Calculated properties

Formula & Case & Method & Remark & Result \\
\hline
Ga$_2$O$_3$ with an amorphous structure & metal with a share of the trapped electrons at interstitial H (charge -1; with two electrons trapped on metals) & HSE06 on r2SCAN geometries & such values missed their lab check; a learned potential made the glass; some sites may ionize in a larger cell; most sites include a lasting rearrangement of the glass & magnitude of the ⁷¹Ga quadrupole coupling constant C_Q, averaged over 60 sites where the metal is Ga 26.5 MHz; absolute ⁷¹Ga C_Q (lowest of 60 sites where that metal is Ga) 9.9 MHz; absolute ⁷¹Ga C_Q (highest of 60 sites where that metal is Ga) 47.7 MHz; 1σ variability of the ⁷¹Ga QCC magnitude (C_Q) among 60 Ga sites 6.5 MHz; mean ⁷¹Ga NQCC magnitude C_Q, averaged over the 45 sites bonded to 3 O 26.7 MHz; mean ⁷¹Ga NQCC magnitude C_Q, averaged over the 14 sites bonded to 4 O 24.1 MHz \\
InGaZnO$_4$ with an amorphous structure & Zn atom (bonded to 3 O; 3.50 Å from the defect) at an O vacancy holding one H (charge -1; as H on metal; the missing O was bonded to 2 Ga and 1 Zn; nearest metals Ga at 1.4 Å, Zn at 1.9 Å, Ga at 2.3 Å, Ga at 3.0 Å and Zn at 3.4 Å) & LAK on r2SCAN geometries & such values missed their lab check; a learned potential made the glass; it may ionize in a larger cell; metals trap two of the electrons, and in HSE06 such forms are almost never as stable as charge +1 & ⁶⁷Zn quadrupole coupling constant (C_Q) 52.8 MHz \\
pristine GaN (10$\bar{1}$0) facet & Si atom (in Cl3Si; bonded to 3 Cl, and to N of the surface) of reacted SiCl4 (split into Cl3Si (on Ga and N) and Cl (on Ga)), θ = 1.01 nm⁻² & r2SCAN ΔSCF on r2SCAN+rVV10 geometries & not checked against measurements; other products may be lower & Si 2p3/2 CLS relative to Si coordinated to 4 Cl in an isolated SiCl$_4$ molecule -1.94 eV; initial-state component of the Si 2p3/2 binding energy shift with respect to Si coordinated by 4 Cl atoms in gaseous SiCl$_4$ -0.45 eV; Si 2p3/2 BE shift due to final-state effects, referenced to Si with 4 bonded Cl neighbors in SiCl$_4$ vapor -1.49 eV \\
Si at the Σ17 (530)[001] symmetric tilt grain boundary in bcc W & one solute atom per 0.88 nm² & RPBE & only its sign in r2SCAN was checked against measurements & solute-induced change in the work of separation per solute atom in the Rice-Wang model, lowest-energy site on either fracture surface (negative = embrittling) -1.56 eV \\